methylated amorphous SiO2 (a model of SiOCH), with 2.8 Si-CH3 and 1.4 OH per nm², reaction O-H* + Ru(EtCp)2 → O-Ru(EtCp)* + EtCpH (Ru(EtCp)2 = bis(ethylcyclopentadienyl)ruthenium) at a full inhibitor layer of butyl(dimethylamino)dimethylsilane (bound by SiMe2(nBu)(NMe2) + H* → SiC6H15* + C2H7N; 0.7 per nm²), 1.45 nm² cell, gas at 10 Pa; transition-state theory on r2SCAN+rVV10 (remark: not checked against measurements; one patch of a glass that a learned potential made; the slab may have a lower form; with estimated vibrations); lg(k_des/s⁻¹) for gaseous product desorption, T = 250 °C: 4.5; log10 of the reaction probability at 250 °C: -26.4